Computed values

* the aqueous cleavage of the Si-N bond of Si(NH2)2(OH)-NHSiH3 (a cluster model of silicon nitride) by H2O2 (keeping its O-O bond), 3 further explicit waters, etchant at 1 mol/L, associative path: ωB97M-V/SMD//B3LYP-D4 (remark: this method missed its lab check) Gibbs energy change ΔG for forming the prereaction complex from the separated reactants at 25 °C 13.4 kJ mol⁻¹, first transition-state free energy referenced to the reactants at infinite separation (silicon–oxygen bond formation, 25 °C) 63.5 kJ mol⁻¹, G(first intermediate, adduct) − G(separated reactants) at 25 °C -2.7 kJ mol⁻¹, ΔG of the second intermediate vs. separated reactants (adduct, 25 °C) 26.5 kJ mol⁻¹, ΔG(separated reactants → H-transfer TS3) at 25 °C 43.0 kJ mol⁻¹, G(INT3, adduct) − G(separated reactants) at 25 °C 27.6 kJ mol⁻¹
* the aqueous cleavage of the Si-O bond of SiF2-O in the ring SiF2O(SiH2O) (a cluster model of strained SiO2) by acid hydrolysis with H3O⁺, 3 further explicit waters, etchant at 1 mol/L, associative path: r2SCAN-D4/SMD//B3LYP-D4 (remark: this method missed its lab check; probably too high, as the hydronium must stay beside the bond) Gibbs energy change ΔG for forming the prereaction complex from the separated reactants at 25 °C 30.9 kJ mol⁻¹, Gibbs free energy change for forming the intermediate adduct from the separated reactants at 25 °C -9.6 kJ mol⁻¹, Gibbs free energy of the product complex relative to the separated reactants at 25 °C -84.4 kJ mol⁻¹
* H2SO4-facilitated water attack on cluster-modeled SiO2 (Si(OH)2F-OSi(OH)3) with Si-O bond rupture in an aqueous medium, associative mechanism, 3 additional explicit waters, preformed etchant complex at 1 mol/L: ωB97M-V/SMD//B3LYP-D4 (remark: this method missed its lab check) Gibbs energy change ΔG for forming the prereaction complex from the separated reactants at 25 °C 6.6 kJ mol⁻¹, first transition-state free energy referenced to the reactants at infinite separation (silicon–oxygen bond formation, 25 °C) 52.2 kJ mol⁻¹, G(first intermediate, adduct) − G(separated reactants) at 25 °C 39.7 kJ mol⁻¹, relative free energy of the second transition structure (H transfer) at 25 °C, with the sum of the isolated reactants set to zero 63.2 kJ mol⁻¹, ΔG of the second intermediate vs. separated reactants (adduct, 25 °C) 52.9 kJ mol⁻¹, ΔG(separated reactants → H-transfer TS3) at 25 °C 60.6 kJ mol⁻¹
* Si–N bond cleavage in the silicon nitride cluster model Si(NHSiH3)2(OH)-NHSiH3 by F⁻ with NH4⁺ in aqueous solution, associative mechanism, 3 additional explicit waters, preformed etchant complex at 1 mol/L: PBE0-D3(BJ)/SMD//B3LYP-D4 (remark: this method missed its lab check) Gibbs energy change ΔG for forming the prereaction complex from the separated reactants at 25 °C 10.5 kJ mol⁻¹, first transition-state free energy referenced to the reactants at infinite separation (silicon–fluorine bond formation, 25 °C) 85.5 kJ mol⁻¹, Gibbs free energy change for forming the intermediate adduct from the separated reactants at 25 °C 28.4 kJ mol⁻¹, Gibbs energy at 25 °C of the second transition state, where the silicon–nitrogen bond breaks, referenced to infinitely separated reactants 31.2 kJ mol⁻¹, Gibbs free energy of the product complex relative to the separated reactants at 25 °C -0.8 kJ mol⁻¹
* combined attack of H3PO4(aq) and H3O⁺(aq) that cleaves the Si–N bond in silicon nitride modeled as the cluster Si(OH)3-NH2, associative mechanism, 3 additional explicit waters, preformed etchant complex at 1 mol/L: PBE0-D3(BJ)/SMD//B3LYP-D4 (remark: this method missed its lab check) Gibbs energy change ΔG for forming the prereaction complex from the separated reactants at 25 °C -27.0 kJ mol⁻¹, first transition-state free energy referenced to the reactants at infinite separation (silicon–oxygen bond formation, 25 °C) -14.4 kJ mol⁻¹, Gibbs free energy change for forming the intermediate adduct from the separated reactants at 25 °C -44.3 kJ mol⁻¹, ΔG(separated reactants → TS2) for Si–N bond cleavage with transfer of hydrogen at 25 °C -20.2 kJ mol⁻¹, Gibbs free energy of the product complex relative to the separated reactants at 25 °C -97.0 kJ mol⁻¹
* Ge–H bond cleavage in Ge(OH)3-H by F⁻ in aqueous solution, with 3 extra explicit water molecules and 1 M etchant, via an associative route: r2SCAN-D4/SMD//B3LYP-D4 (remark: this method missed its lab check) Gibbs energy change ΔG for forming the prereaction complex from the separated reactants at 25 °C 9.7 kJ mol⁻¹, first transition-state free energy referenced to the reactants at infinite separation (germanium–fluorine bond formation, 25 °C) 24.7 kJ mol⁻¹, G(first intermediate, adduct) − G(separated reactants) at 25 °C 20.9 kJ mol⁻¹, Gibbs energy at 25 °C of the second transition state, where the germanium–hydrogen bond breaks, referenced to infinitely separated reactants 124.0 kJ mol⁻¹, ΔG(IM2) relative to isolated reactants (bond cleaved, new group on central atom, T = 25 °C) 113.1 kJ mol⁻¹, G(TS3, 2 H transfers) − ΣG(isolated reactants) at 25 °C 121.1 kJ mol⁻¹
* aqueous Ge–H oxidation reaction between CH3C(O)OOH and the GeH(GeH3)F-H cluster model of Ge, explicit solvation by 3 extra waters, 1 molar etchant, oxidation in more than one elementary step: r2SCAN-D4/SMD//B3LYP-D4 (remark: this method missed its lab check) Gibbs energy change ΔG for forming the prereaction complex from the separated reactants at 25 °C 23.0 kJ mol⁻¹, Gibbs free energy change for forming the intermediate adduct from the separated reactants at 25 °C 23.1 kJ mol⁻¹, Gibbs energy of the second transition state relative to the separated reactants (Ge-O forms, H-O forms, Ge-H breaks and O-O breaks, 25 °C) 65.9 kJ/mol, Gibbs free energy of the product complex relative to the separated reactants at 25 °C -354.8 kJ mol⁻¹
* aqueous oxidation of the Si-As bond of Si(OH)3-AsH2 (a cluster model of arsenic-doped silicon) by peracetic acid, explicit solvation by 3 extra waters, 1 molar etchant, oxidation in more than one elementary step: r2SCAN-D4/SMD//B3LYP-D4 (remark: this method missed its lab check) Gibbs energy change ΔG for forming the prereaction complex from the separated reactants at 25 °C 16.8 kJ mol⁻¹, Gibbs energy of the first transition state relative to the separated reactants (As-O forms and O-O breaks, 25 °C) 39.8 kJ/mol, Gibbs energy of the first intermediate relative to the separated reactants (with the bond whole after the oxidant has split, 25 °C) -255.0 kJ/mol, ΔG‡(TS2) with respect to the separated reactants for Si–O bond formation at 25 °C -228.7 kJ mol⁻¹, Gibbs energy of the second intermediate relative to the separated reactants (adduct after the oxidant has split, 25 °C) -243.7 kJ/mol, relative Gibbs energy of TS3 (Si-As scission, 25 °C, separated reactants = 0) -238.3 kJ mol⁻¹
* reaction in water in which HF, acting with H3PO4, cleaves the Si–O bond of a Si(OSiH3)F2-OSiH3 cluster used to model SiO2, associative mechanism, 3 additional explicit waters, preformed etchant complex at 1 mol/L: ωB97M-V/C-PCM//B3LYP-D4 (remark: this method missed its lab check) Gibbs energy change ΔG for forming the prereaction complex from the separated reactants at 25 °C 41.7 kJ mol⁻¹, first transition-state free energy referenced to the reactants at infinite separation (silicon–fluorine bond formation, 25 °C) 67.4 kJ mol⁻¹, G(first intermediate, adduct) − G(separated reactants) at 25 °C 37.8 kJ mol⁻¹, ΔG of the second intermediate vs. separated reactants (adduct, 25 °C) 45.5 kJ mol⁻¹, relative Gibbs energy of TS3 (Si-O scission, 25 °C, separated reactants = 0) 53.5 kJ mol⁻¹, Gibbs free energy of the product complex relative to the separated reactants at 25 °C 46.6 kJ mol⁻¹
* aqueous oxidation of the Si-Si bond of Si(OSiH3)3-SiH3 (a cluster model of silicon under its native oxide) by peracetic acid, explicit solvation by 3 extra waters, 1 molar etchant, oxidation in more than one elementary step: PBE0-D3(BJ)/SMD//B3LYP-D4 (remark: this method missed its lab check) Gibbs energy change ΔG for forming the prereaction complex from the separated reactants at 25 °C 25.4 kJ mol⁻¹, Gibbs free energy change for forming the intermediate adduct from the separated reactants at 25 °C 72.7 kJ mol⁻¹, ΔG(isolated reactants → TS2) at 25 °C (Si-O formation, Si-Si and O-O cleavage and 2 H transfers in TS2) 77.7 kJ mol⁻¹, Gibbs free energy of the product complex relative to the separated reactants at 25 °C -497.7 kJ mol⁻¹
* aqueous oxidation of the Si-Si bond of Si(SiH3)(CH3)(OH)-SiH3 (a cluster model of silicon with carbon) by HO2⁻, explicit solvation by 3 extra waters, 1 molar etchant, oxidation in more than one elementary step: ωB97M-V/C-PCM//B3LYP-D4 (remark: this method missed its lab check) Gibbs energy change ΔG for forming the prereaction complex from the separated reactants at 25 °C -13.7 kJ mol⁻¹, first transition-state free energy referenced to the reactants at infinite separation (silicon–oxygen bond formation, 25 °C) 24.0 kJ mol⁻¹, Gibbs free energy change for forming the intermediate adduct from the separated reactants at 25 °C 8.4 kJ mol⁻¹, relative Gibbs energy of TS2 at 25 °C (forming Si-O, breaking Si-Si and O-O, transferring H, separated reactants = 0) 15.5 kJ mol⁻¹, Gibbs free energy of the product complex relative to the separated reactants at 25 °C -548.1 kJ mol⁻¹
* oxidation of the Si-Si bond in the silicon cluster model SiH2(SiH3)-SiH3 by aqueous H2O2/HCl, 3 additional explicit water molecules, 1 M preassociated etchant, single-step oxidation: ωB97M-V/SMD//B3LYP-D4 (remark: this method missed its lab check) Gibbs energy change ΔG for forming the prereaction complex from the separated reactants at 25 °C 27.4 kJ mol⁻¹, Gibbs energy of the transition state relative to the separated reactants (2 Si-O bonds form, Si-Si breaks, O-O breaks and H transfer, 25 °C) 143.0 kJ/mol, Gibbs free energy of the product complex relative to the separated reactants at 25 °C -472.1 kJ mol⁻¹
* Ge-Si bond oxidation by CH3CO3H(aq) (SiGe under native oxide, cluster model Ge(OSiH3)2(SiH3)-SiH3), explicit solvation by 3 extra waters, 1 molar etchant, oxidation in more than one elementary step: LC-ωPBE-D3(BJ)/SMD//B3LYP-D4 (remark: this method missed its lab check) Gibbs energy change ΔG for forming the prereaction complex from the separated reactants at 25 °C 19.2 kJ mol⁻¹, free energy of activation from the separated reactants to the first transition state at 25 °C (Ge–O bond formation with 3 hydrogen transfers) 67.8 kJ mol⁻¹, G(first intermediate, adduct) − G(separated reactants) at 25 °C 62.4 kJ mol⁻¹, Gibbs energy of the second transition state relative to the separated reactants (Si-O forms and Ge-O breaks, 25 °C) 83.9 kJ/mol, Gibbs energy of the second intermediate relative to the separated reactants (with the bond whole, 25 °C) 74.9 kJ/mol, Gibbs energy of the third transition state relative to the separated reactants (Ge-O forms, Ge-Si breaks, O-O breaks and H transfer, 25 °C) 97.1 kJ/mol
* Zr–N bond breaking by HF2⁻(aq) in the Zr(OH)3-NH2 cluster model of an oxidized Zr nitride surface, 1 M etchant, 3 more waters treated explicitly, bond from the metal to the incoming group forms first: ωB97M-V/SMD//B3LYP-D4 (remark: this method missed its lab check; includes the metal's uptake of water; the metal may hold too few waters) Gibbs energy change ΔG for forming the prereaction complex from the separated reactants at 25 °C -94.8 kJ mol⁻¹, first transition-state free energy referenced to the reactants at infinite separation (zirconium–fluorine bond formation, 25 °C) -62.5 kJ mol⁻¹, relative free energy ΔG of IM1 at 25 °C (bond still intact, new ligand other than water at the metal centre, separated reactants taken as zero) -134.2 kJ mol⁻¹, ΔG‡(TS2) with respect to the separated reactants for Zr–F bond formation at 25 °C -106.8 kJ mol⁻¹, ΔG(IM2) relative to isolated reactants (bond unbroken, new metal-bound group other than H₂O, T = 25 °C) -161.5 kJ mol⁻¹, relative Gibbs energy of TS3 (Zr-N scission, 25 °C, separated reactants = 0) -117.1 kJ mol⁻¹
* Si–N bond rupture upon NH3 attack on the silicon nitride model compound Si(NH2)3-NHSiH3 in aqueous media, with 3 extra explicit water molecules and 1 M etchant, via an associative route: PBE0-D3(BJ)/SMD//B3LYP-D4 (remark: this method missed its lab check) Gibbs energy change ΔG for forming the prereaction complex from the separated reactants at 25 °C 15.2 kJ mol⁻¹, first transition-state free energy referenced to the reactants at infinite separation (silicon–nitrogen bond formation, 25 °C) 52.3 kJ mol⁻¹, G(first intermediate, adduct) − G(separated reactants) at 25 °C 48.5 kJ mol⁻¹, ΔG of the second intermediate vs. separated reactants (adduct, 25 °C) 87.4 kJ mol⁻¹, Gibbs free energy of TS3 (Si-N bond cleavage and H transfer) relative to the separated reactants at 25 °C 98.1 kJ mol⁻¹, Gibbs free energy of the product complex relative to the separated reactants at 25 °C 17.0 kJ mol⁻¹
* aqueous Ge–H oxidation of Ge, modeled by the cluster GeH(GeH3)F-H, with HO2⁻ as the oxidizing agent, explicit solvation by 3 extra waters, 1 molar etchant, oxidation in more than one elementary step: r2SCAN-D4/SMD//B3LYP-D4 (remark: this method missed its lab check) Gibbs energy change ΔG for forming the prereaction complex from the separated reactants at 25 °C 21.9 kJ mol⁻¹, free energy of activation from the separated reactants to the first transition state at 25 °C (Ge–O bond formation with 2 hydrogen transfers) 20.4 kJ mol⁻¹, Gibbs free energy change for forming the intermediate adduct from the separated reactants at 25 °C -13.3 kJ mol⁻¹, ΔG(TS2) vs. separated reactants (H–O forming, Ge–H and O–O breaking, 25 °C) 54.6 kJ mol⁻¹, Gibbs free energy of the product complex relative to the separated reactants at 25 °C -383.7 kJ mol⁻¹
* the aqueous cleavage of the Si-O bond of Si(OH)3-OGe(OH)3 (a cluster model of SiGe's oxide) by H3PO4, 3 further explicit waters, etchant at 1 mol/L, associative path: r2SCAN-D4/SMD//B3LYP-D4 (remark: this method missed its lab check) Gibbs energy change ΔG for forming the prereaction complex from the separated reactants at 25 °C -2.0 kJ mol⁻¹, first transition-state free energy referenced to the reactants at infinite separation (silicon–oxygen bond formation, 25 °C) 52.6 kJ mol⁻¹, Gibbs free energy change for forming the intermediate adduct from the separated reactants at 25 °C 35.2 kJ mol⁻¹, ΔG(separated reactants → TS2) for Si–O bond cleavage with transfer of hydrogen at 25 °C 46.0 kJ mol⁻¹, Gibbs free energy of the product complex relative to the separated reactants at 25 °C 7.5 kJ mol⁻¹
* hydrolysis of the Sn–N bond by liquid water in the Sn(OH)3-NHSn(OH)3 cluster model of an oxidized tin nitride surface, pure-water hydrolysis, 3 explicit water molecules added: ωB97M-V/C-PCM//B3LYP-D4 (remark: this method missed its lab check; includes the metal's uptake of water; the metal may hold too few waters; forms with a further bridge, which can be much lower, were left out) Gibbs energy change ΔG for forming the prereaction complex from the separated reactants at 25 °C -92.9 kJ mol⁻¹, ΔG‡ (Sn–N cleavage, 25 °C, vs. separated reactants) -40.3 kJ mol⁻¹, Gibbs free energy of the product complex relative to the separated reactants at 25 °C -90.4 kJ mol⁻¹
* reaction of aqueous H3PO4 with Ga(OH)2(H2O)-OZn(OH)(H2O)2 (a model cluster for oxides of In, Ga, Zn or Sn, including IGZO and ITO) that breaks the Ga-O bond, 1 M etchant, 3 more waters treated explicitly, bond from the metal to the incoming group forms first: ωB97M-V/SMD//B3LYP-D4 (remark: this method missed its lab check; includes the metal's uptake of water; the metal may hold too few waters; forms with a further bridge, which can be much lower, were left out) Gibbs energy change ΔG for forming the prereaction complex from the separated reactants at 25 °C -41.7 kJ mol⁻¹, first transition-state free energy referenced to the reactants at infinite separation (gallium–oxygen bond formation, 25 °C) -10.4 kJ mol⁻¹, intermediate free energy referenced to the free reactants (bond not yet broken, entering group other than water bonded to the metal, 25 °C) -50.2 kJ mol⁻¹, Gibbs energy at 25 °C of the second transition state, where the gallium–oxygen bond breaks, referenced to infinitely separated reactants -5.0 kJ mol⁻¹, Gibbs free energy of the product complex relative to the separated reactants at 25 °C -46.8 kJ mol⁻¹
* the aqueous cleavage of the Si-N bond of Si(NH2)2(OH)-NHSiH3 (a cluster model of silicon nitride) by H3PO4, 3 further explicit waters, etchant at 1 mol/L, associative path: PBE0-D3(BJ)/SMD//B3LYP-D4 (remark: this method missed its lab check) Gibbs energy change ΔG for forming the prereaction complex from the separated reactants at 25 °C -23.5 kJ mol⁻¹, free energy of activation from the separated reactants to the first transition state at 25 °C (Si–O bond formation with 3 hydrogen transfers) -1.6 kJ mol⁻¹, G(first intermediate, adduct) − G(separated reactants) at 25 °C -45.3 kJ mol⁻¹, relative free energy of the second transition structure (H transfer) at 25 °C, with the sum of the isolated reactants set to zero -14.1 kJ mol⁻¹, ΔG of the second intermediate vs. separated reactants (adduct, 25 °C) -45.6 kJ mol⁻¹, relative Gibbs energy of TS3 (Si-N scission, 25 °C, separated reactants = 0) -29.3 kJ mol⁻¹
* the aqueous cleavage of the Si-N bond of Si(NH2)2F-NH2 (a cluster model of silicon nitride) by acid hydrolysis with H3O⁺, 3 further explicit waters, etchant at 1 mol/L, associative path: LC-ωPBE-D3(BJ)/SMD//B3LYP-D4 (remark: this method missed its lab check) Gibbs energy change ΔG for forming the prereaction complex from the separated reactants at 25 °C -4.7 kJ mol⁻¹, first transition-state free energy referenced to the reactants at infinite separation (silicon–oxygen bond formation, 25 °C) 8.7 kJ mol⁻¹, G(first intermediate, adduct) − G(separated reactants) at 25 °C -24.2 kJ mol⁻¹, ΔG of the second intermediate vs. separated reactants (adduct, 25 °C) -24.2 kJ mol⁻¹, G(INT3, adduct) − G(separated reactants) at 25 °C -18.0 kJ mol⁻¹, ΔG(INT4) vs. separated reactants (adduct, 25 °C) -82.4 kJ mol⁻¹
* the aqueous cleavage of the Si-N bond of SiH3-NHSiH3 (a cluster model of hydrogen-rich nitride or polysilazane) by acid hydrolysis with H3O⁺, 3 further explicit waters, etchant at 1 mol/L, associative path: r2SCAN-D4/SMD//B3LYP-D4 (remark: this method missed its lab check) Gibbs energy change ΔG for forming the prereaction complex from the separated reactants at 25 °C 33.4 kJ mol⁻¹, Gibbs free energy change for forming the intermediate adduct from the separated reactants at 25 °C 12.8 kJ mol⁻¹, Gibbs free energy of the product complex relative to the separated reactants at 25 °C -25.9 kJ mol⁻¹
* the aqueous cleavage of the Si-O bond of SiF3-OSi(OSiH3)3 (a cluster model of SiO2) by HF, 3 further explicit waters, etchant at 1 mol/L, associative path: PBE0-D3(BJ)/SMD//B3LYP-D4 (remark: this method missed its lab check) Gibbs energy change ΔG for forming the prereaction complex from the separated reactants at 25 °C 31.9 kJ mol⁻¹, ΔG_TS1 referenced to the separate reactants (Si–F bond making and H transfer, T = 25 °C) 34.0 kJ mol⁻¹, G(first intermediate, adduct) − G(separated reactants) at 25 °C -5.6 kJ mol⁻¹, ΔG‡(TS2) with respect to the separated reactants for Si–O bond formation at 25 °C 19.7 kJ mol⁻¹, ΔG of the second intermediate vs. separated reactants (adduct, 25 °C) 15.2 kJ mol⁻¹, G(INT3, adduct) − G(separated reactants) at 25 °C 8.1 kJ mol⁻¹
* the aqueous cleavage of the Si-H bond of Si(OH)-H on an edge of a ten-atom cage cut from silicon and capped with H, as on a (100) face (a cluster model of silicon) by OH⁻, 3 further explicit waters, etchant at 1 mol/L, associative path: PBE0-D3(BJ)/SMD//B3LYP-D4 (remark: this method missed its lab check) Gibbs energy change ΔG for forming the prereaction complex from the separated reactants at 25 °C -20.9 kJ mol⁻¹, first transition-state free energy referenced to the reactants at infinite separation (silicon–oxygen bond formation, 25 °C) 50.8 kJ mol⁻¹, Gibbs free energy change for forming the intermediate adduct from the separated reactants at 25 °C 6.6 kJ mol⁻¹, free energy of the second transition state (Si–H bond breaking with 2 hydrogen transfers) with respect to the isolated reactants at 25 °C 40.0 kJ mol⁻¹, Gibbs free energy of the product complex relative to the separated reactants at 25 °C -79.0 kJ mol⁻¹